{"formula": "SnZr₃O₈", "sg": "P4̄3m", "xc": "r²SCAN", "strongest IR peak position [cm⁻¹]": 432, "intensity of the strongest infrared line [km/mol]": 3783, "combined IR intensity of all vibrational modes [km/mol]": 13199, "highest polar longitudinal optical phonon frequency [cm⁻¹]": 728}
{"formula": "CdSe", "sg": "P4₂/mnm", "xc": "r2SCAN+rVV10 and r2SCAN", "strongest IR peak position [cm⁻¹]": 159, "intensity of the strongest infrared line [km/mol]": 108, "combined IR intensity of all vibrational modes [km/mol]": 304, "highest polar longitudinal optical phonon frequency [cm⁻¹]": 221, "measured": "CdSe (wurtzite, P63mc): zone-centre LO phonon 213 cm⁻¹ (A1, Raman)"}
{"formula": "VHfSr₂O₆", "sg": "C2/m", "xc": "r2SCAN+U and HSE06", "strongest IR peak position [cm⁻¹]": 161, "intensity of the strongest infrared line [km/mol]": 2257, "combined IR intensity of all vibrational modes [km/mol]": 14968, "highest polar longitudinal optical phonon frequency [cm⁻¹]": 801}
{"formula": "C₁₀H₁₀BaO₈S₂", "sg": "C2/c", "xc": "r2SCAN+rVV10 and r2SCAN", "strongest IR peak position [cm⁻¹]": 3624, "intensity of the strongest infrared line [km/mol]": 1920, "combined IR intensity of all vibrational modes [km/mol]": 11020, "highest polar longitudinal optical phonon frequency [cm⁻¹]": 3638}
{"formula": "CaSrO₂", "sg": "R3̄m", "xc": "r²SCAN", "strongest IR peak position [cm⁻¹]": 242, "intensity of the strongest infrared line [km/mol]": 1767, "combined IR intensity of all vibrational modes [km/mol]": 2660, "highest polar longitudinal optical phonon frequency [cm⁻¹]": 520}
{"formula": "ZnSO4", "sg": "Cmcm", "xc": "r²SCAN", "strongest IR peak position [cm⁻¹]": 1003, "intensity of the strongest infrared line [km/mol]": 1231, "combined IR intensity of all vibrational modes [km/mol]": 3994, "highest polar longitudinal optical phonon frequency [cm⁻¹]": 1262}
{"formula": "ZrTi2O6", "sg": "Cm", "xc": "r²SCAN", "strongest IR peak position [cm⁻¹]": 456, "intensity of the strongest infrared line [km/mol]": 2390, "combined IR intensity of all vibrational modes [km/mol]": 15753, "highest polar longitudinal optical phonon frequency [cm⁻¹]": 878}
{"formula": "CdHgS₂", "sg": "P4̄m2", "xc": "r2SCAN+rVV10 and r2SCAN", "strongest IR peak position [cm⁻¹]": 201, "intensity of the strongest infrared line [km/mol]": 876, "combined IR intensity of all vibrational modes [km/mol]": 1379, "highest polar longitudinal optical phonon frequency [cm⁻¹]": 283}
{"formula": "Zn₆Ba₃Si₄TeO₂₀", "sg": "C2/m", "xc": "r²SCAN", "strongest IR peak position [cm⁻¹]": 1005, "intensity of the strongest infrared line [km/mol]": 2726, "combined IR intensity of all vibrational modes [km/mol]": 20711, "highest polar longitudinal optical phonon frequency [cm⁻¹]": 1060}
{"formula": "CuMg2AlSe4", "sg": "I-42m", "xc": "r²SCAN", "strongest IR peak position [cm⁻¹]": 348, "intensity of the strongest infrared line [km/mol]": 726, "combined IR intensity of all vibrational modes [km/mol]": 2125, "highest polar longitudinal optical phonon frequency [cm⁻¹]": 379}
{"formula": "galena (PbS)", "sg": "Fm-3m", "xc": "r2SCAN+rVV10 and r2SCAN", "strongest IR peak position [cm⁻¹]": 61, "intensity of the strongest infrared line [km/mol]": 2100, "combined IR intensity of all vibrational modes [km/mol]": 2100, "highest polar longitudinal optical phonon frequency [cm⁻¹]": 225, "measured": "zone-centre LO phonon 212 cm⁻¹ (NaCl type, 300 K)"}
{"formula": "C20H18F4N2NiO6", "sg": "P-1", "xc": "r2SCAN+rVV10 and HSE06", "strongest IR peak position [cm⁻¹]": 3056, "intensity of the strongest infrared line [km/mol]": 4310, "combined IR intensity of all vibrational modes [km/mol]": 13933, "highest polar longitudinal optical phonon frequency [cm⁻¹]": 3237}